Simulation summary

Compound	Symmetry	Functional	Mean separation ⟨d⟩ between zirconium and its 11 closest neighbors [angstrom]
orthorhombic Zr5ScGaTe2	Amm2	r2SCAN	3.162